LiLuO₂ (lithium lutetium oxide) (#14), compare: structure by LDA => calculated band gap in LDA 3.97 eV
LaAuGe (P63mc) by the RPA on formation and cohesion (on PBEsol's orbitals) => formation energy by the RPA -0.88 eV per atom
KMn4O8 (C2/m) by r2SCAN+U => volume 14.5 Å³/atom
Sr4FeO5 (Pmmn) by r2SCAN+U => net magnetic moment 0.00 μB/atom
Li₂MgSnSe₄ (lithium magnesium tin selenide) (#121) by r2SCAN+rVV10 => net magnetic moment 0.00 μB/atom
LiMo₃Se₃ (lithium molybdenum selenide) (#176) by r2SCAN => formation energy -0.70 eV/atom
MnFeCo intermetallic (#62) by r2SCAN => largest atomic moment 3.50 μB, magnetisation 2.58 T, size of the spin polarisation at Fermi level 59 %, lead of parallel spins over the best other order 15 meV per magnetic atom
MgVO₂ (magnesium vanadium oxide) (#12) by PBE+D3 => density 4.74 g/cm³
Cu2N2ICl (Pmn21) by HSE06 => calculated least direct gap 2.75 eV
CuMnF₅ (copper manganese fluoride) (#15) by r2SCAN => density 4.01 g/cm³, energy above competing phases 32 meV/atom, cohesive energy 4.02 eV/atom, states at Fermi level 0.15 per eV per atom
PtRh₂O₅ (platinum rhodium oxide) (#15) by r2SCAN => calculated band gap 0.00 eV
BaCr₂F₁₂ (barium chromium fluoride) (#148) by r2SCAN+U (remark: the magnetic order is undecided) => largest atomic moment 0.87 μB, magnetisation 0.11 T, lead of parallel spins over the best other order 0.0 meV per magnetic atom
DyRhIn intermetallic (#189) by PBE => shear modulus 30.8 GPa, Young's modulus 84 GPa
Ba₁₂Ho₇AlO₂₄ (barium holmium aluminum oxide) (#3) by HSE06 => formation energy -3.03 eV/atom
NiFe₂F₆ (nickel iron fluoride) (#65) by r2SCAN+U => net magnetic moment 0.22 μB/atom
LiGdPb₃Bi₃ intermetallic (#166) by r2SCAN => volume 29.2 Å³/atom
Be₆SiC₄ (#111) by r2SCAN => formation energy -0.11 eV/atom
NaGa₂H₇ (sodium gallium hydride) (#148) by r2SCAN => density 1.76 g/cm³, cohesive energy 2.36 eV/atom
Y2Ni2Sn (Immm) by PBE => net magnetic moment 0.00 μB/atom
Cs6Cu3Cl10 (P1) by r2SCAN+rVV10 => calculated band gap 0.00 eV
Cr5S3Cl4 (Cm) by r2SCAN+rVV10 => largest atomic moment 3.43 μB, magnetisation 0.00 T, size of the spin polarisation at Fermi level 0.0 %, lead of parallel spins over the best other order -44 meV per magnetic atom
NaPS₂ (#9) by HSE06 => net magnetic moment 0.00 μB/atom
NaB₂F₇ (#5) by PBE => bulk modulus 5 GPa
Rb₂KFeF₅ (rubidium potassium iron fluoride) (#113) by r2SCAN+U => calculated band gap 2.77 eV
VPO4 (P3121) by r2SCAN+U => net magnetic moment 0.33 μB/atom
LaFeNi₄ intermetallic (#65), transition: Curie by PBE force theorem => Curie-Weiss temperature by the force theorem 734 K, magnon bandwidth by the force theorem 141 meV, spin-wave stiffness by the force theorem 453 meV Å²
MnCoAs (manganese cobalt arsenide) (#189) by r2SCAN => volume 13.2 Å³/atom
W₃GeSi₅ (#107) by r2SCAN => shear modulus 199.2 GPa, Young's modulus 462 GPa
Mn₂MoN₃ (manganese molybdenum nitride) (#63) by PBE => largest atomic moment 2.74 μB, magnetisation 0.00 T, size of the spin polarisation at Fermi level 0.0 %, lead of parallel spins over the best other order -34 meV per magnetic atom
Zr₂PdAu₃Zn₂ intermetallic (#129) by PBE => shear modulus 12 GPa, Young's modulus 35 GPa
Bi₂CoFeO₆ (bismuth cobalt iron oxide) (#99) by r2SCANh => net magnetic moment 0.10 μB/atom
CsSnBrCl2 (P4/mbm) by r2SCAN+rVV10 => formation energy -1.59 eV/atom